Computed values

Task: estimate the HSE06 hybrid DFT result for an arsenic-for-nitrogen substitution in aluminum nitride (AlN) (charge +3, spin 1/2, about C1 symmetry, nucleus: Al with 3 N at 1.83 to 1.87 Å and 1 As at 2.28 Å, 2.28 Å from the atom with the most spin) (remark: the isotropic part lacks core polarization).
Answer: principal ²⁷Al hyperfine value (smallest in size) -14.0 MHz, principal ²⁷Al hyperfine value (middle in size) -14.3 MHz and principal ²⁷Al hyperfine value (largest in size) -14.5 MHz

Task: estimate the HSE06 hybrid DFT result for hydrogen at an interstitial site next to the oxygen self-interstitial in corundum (Al2O3) (charge 0, spin 1/2, about C1 symmetry, nucleus: Al with 6 O at 1.82 to 2.04 Å, 2.31 Å from the atom with the most spin) (remark: this charge is never the stable one; the isotropic part lacks core polarization).
Answer: principal ²⁷Al hyperfine value (smallest in size) -11.5 MHz, principal ²⁷Al hyperfine value (middle in size) -13.4 MHz and principal ²⁷Al hyperfine value (largest in size) -14.2 MHz